Simulation summary

* cyclo[CCCHCHCH] adsorbed on θ-phase CuAl2(001) with Al termination: rev-vdW-DF2 (remark: the surface itself rearranges) nearest surface Al distance from adsorbate C 1.94 Å, longest carbon-carbon bond length in the adsorbate 1.47 Å, d_C–H of the adsorbed species 1.09 Å
* CHCN adsorbed on Al-terminated RuAl(100): rev-vdW-DF2 nearest surface Al distance from adsorbate C 2.16 Å, nearest surface Al distance from adsorbate N 1.97 Å, d_C–H of the adsorbed species 1.09 Å, d(C–C) in the adsorbate 1.36 Å, d_C–N of the adsorbed species 1.21 Å